When SnZnCo [Ama2] is calculated with MACE-MPA-0 (machine-learned potential), the cell volume per atom is 17 Å³ per atom.